Calculated properties

Q: What does WC give for tetragonal GeSiO₄ in I4₁/amd, no. 141?
A: The reciprocal of the direction-averaged inverse hole effective mass is 1.562 mₑ.

Task: estimate the r2SCAN result for cubic SnTiO₃ in Pm3̄m, no. 221.
Answer: reciprocal of the direction-averaged inverse hole effective mass 0.370 mₑ

Task: estimate the PBE result for cubic double perovskite Sr₂AlSbO₆ (at p = 10 GPa) (remark: doubtful).
Answer: reciprocal of the direction-averaged inverse hole effective mass 0.933 mₑ

Task: estimate the GLLB-SC result for orthorhombic Cd₅S₂Se₂Te in Imm2, no. 44 (remark: doubtful).
Answer: reciprocal of the direction-averaged inverse hole effective mass 0.295 mₑ

Task: estimate the PBEsol result for colquiriite LiCaAlF₆ (remark: doubtful).
Answer: reciprocal of the direction-averaged inverse hole effective mass 7.468 mₑ

Q: What does PBE give for rhombohedral PbSc₂ZrO₆ in R32, no. 155?
A: The reciprocal of the direction-averaged inverse hole effective mass is 3.409 mₑ.

Task: estimate the r2SCAN result for monoclinic Tl₂CO₃ in C2/m, no. 12.
Answer: reciprocal of the direction-averaged inverse hole effective mass 2.355 mₑ

Q: What does PBEsol give for tetragonal Ba₂ZrSnO₆ in P4/mmm, no. 123 (+1.2% equibiaxial strain in (001)) (remark: doubtful)?
A: The reciprocal of the direction-averaged inverse hole effective mass is 1.193 mₑ.

Q: What does r2SCAN+D3(BJ) give for triclinic Cd₃Br₄Cl₂ in P1̄, no. 2 (-2.4% equibiaxial strain in (100)) (remark: doubtful)?
A: The reciprocal of the direction-averaged inverse hole effective mass is 1.194 mₑ.

Task: estimate the PBE result for rhombohedral SrCaPt₃O₈ in R3m, no. 160 (uniaxial ε_[112̄0] = -2.4%, ε⊥ = 0).
Answer: reciprocal of the direction-averaged inverse hole effective mass 2.713 mₑ, total energy per atom referenced to zero strain 5.852 meV atom⁻¹ and stress along the uniaxial loading direction (positive for tension) -5.309 GPa

Task: estimate the PBE result for orthorhombic Ba₃Ti₂SnO₉ in Cmmm, no. 65 (+2.4% strain applied along the [100] axis) (remark: doubtful).
Answer: reciprocal of the direction-averaged inverse hole effective mass 1.271 mₑ

Q: What does r2SCAN give for defect chalcopyrite HgGa2Se4 in I-4 (-1% biaxial strain in the (001) plane)?
A: The reciprocal of the direction-averaged inverse hole effective mass is 0.289 mₑ, the total energy per atom referenced to zero strain is 0.794 meV atom⁻¹ and the average in-plane stress (σxx + σyy)/2 (tensile > 0) is -0.439 GPa.

Q: What does PBEsol give for orthorhombic Ga₄PAs₃ in Pmm2, no. 25?
A: The reciprocal of the direction-averaged inverse hole effective mass is 0.116 mₑ.

Task: estimate the LDA+U result for hexagonal CdZnSe₂ in P6₃mc, no. 186 (+3% equibiaxial strain in (0001)).
Answer: reciprocal of the direction-averaged inverse hole effective mass 0.171 mₑ

Task: estimate the PBE result for monoclinic GeSi₂ in C2/c, no. 15 (-3.6% equibiaxial strain in (001)) (remark: doubtful: the gap is so narrow that the bands may be inverted).
Answer: reciprocal of the direction-averaged inverse hole effective mass 0.221 mₑ

Task: estimate the LDA result for tetragonal Sn₃ZnO₄ in P4mm, no. 99.
Answer: reciprocal of the direction-averaged inverse hole effective mass 0.438 mₑ